DFT results

amorphous InGaZnO4 of low density (4.75 g/cm³), O atom (bonded to 1 In, 1 Ga and 1 Zn at 1.81 to 2.07 Å), defect-free, quenched sample 8 by r²SCAN (remark: such values missed their lab check; a learned potential made the glass) → quadrupole coupling C_Q of ¹⁷O 5.10 MHz, field-gradient asymmetry η 0.61